DFT results

TaW2B in Cmcm, (101) surface | GGA-PBEsol | work function: 4.78 eV
Sr2CaGe2N2 in P21/m, (101)-oriented surface | r2SCAN meta-GGA | work function: 2.63 eV
Y2NiZn in Fm-3m, (110) surface, no spin | r2SCAN meta-GGA | work function: 3.33 eV
Sc2AsTe in P63/mmc, (10-10)-oriented surface | GGA-PBEsol | work function: 3.87 eV
Ti6Be2C7 in R-3m, (0001)-oriented surface | r2SCAN meta-GGA | work function: 3.98 eV
Ta3GaC in Cmcm, (130)-oriented surface | r2SCAN meta-GGA | work function: 4.53 eV
YAsSe in Cmce, (001)-oriented surface | r2SCAN meta-GGA | work function: 5.73 eV
V5Ga2C3 in R-3m, (01-12)-oriented surface | r2SCAN meta-GGA | work function: 4.27 eV
LuPt2Ga2 in P-3m1, (01-12) surface | r2SCAN meta-GGA | work function: 4.11 eV
PrNi5P2 in Immm, (103)-oriented surface, spin-restricted | r2SCAN meta-GGA | work function: 4.19 eV
Li2Cu5S5 in C2, (10-2)-oriented surface | GGA-PBEsol | work function: 5.14 eV
TbScSe2 in C2/m, (11-2)-oriented surface | r2SCAN meta-GGA | work function: 2.55 eV
Cu3GeS4 in I-42m, (001)-oriented surface | r²SCAN+rVV10 | work function: 5.68 eV
WRe in P4/nmm, (211)-oriented surface | GGA-PBEsol | work function: 4.45 eV
Nb2NiTe6 in C2/m, (001)-oriented surface, spin-restricted | r²SCAN+rVV10 | work function: 5.07 eV
NaRuO2 in C2/m, (001)-oriented surface | r2SCAN meta-GGA | work function: 2.38 eV
V2C (vanadium hemicarbide) in P42/mnm, (110)-oriented surface | r2SCAN meta-GGA | work function: 3.40 eV
Ni2GaO4 in Fd-3m, (310)-oriented surface | r2SCAN meta-GGA | work function: 5.61 eV
GdMnNi2Cu2 in Imm2, (110)-oriented surface | r2SCAN meta-GGA | work function: 4.10 eV
MgAl3 in R-3m, (10-14)-oriented surface | r2SCAN meta-GGA | work function: 3.81 eV
β′-Mg9Si5, (11-23)-oriented surface | r2SCAN meta-GGA | work function: 3.95 eV
Ta2GaC MAX phase in P63/mmc, (10-10)-oriented surface | r2SCAN meta-GGA | work function: 3.99 eV
Sr3Pd2Cu in P-3m1, (10-10)-oriented surface | r2SCAN meta-GGA | work function: 2.26 eV
W2IrN in P-6m2, (0001)-oriented surface | r2SCAN meta-GGA | work function: 5.70 eV